{"compound": "regular As-As bond with added H and F near the interface of Al2O3 on As-terminated In0.5Ga0.5As(001)", "system": "top interface Al2O3/In0.5Ga0.5As(001) with As termination, no. 1, 1.2 Å on the In0.5Ga0.5As side", "method": "r2SCAN", "remark": "one site in one model; this method missed its lab check", "As-H bond length, charge state 0 [Å]": 1.512, "arsenic–hydrogen harmonic stretching wavenumber, charge state 0 [cm-1]": 2155, "fundamental As-H stretch frequency (anharmonic), charge state 0 [cm-1]": 2063, "harmonic ν(As-D) at q = 0 [cm-1]": 1534, "anharmonic As-D stretching frequency, charge state 0 [cm-1]": 1488}